Sr2N (P-3m1); optB86b-vdW; volume 28.8 Å³ per atom
NaCuS (R3m); HSE06+D3; volume 18.4 Å³ per atom